Calculated properties

GeSi3Sn2 [I-4m2] was studied in MACE-MPA-0 (machine-learned potential), where its volume equals 25 Å³ per atom. Within PET-OMat-S (machine-learned potential), Co3GeSi2Ti3 [P-6] is found to have a volume of 13 Å³ per atom. Cl6HfZr [P-31m] was studied in DFT-LDA, where its volume equals 24 Å³ per atom. GeSi [Amm2] was studied in MACE-MPA-0 (machine-learned potential), where its volume equals 22 Å³ per atom.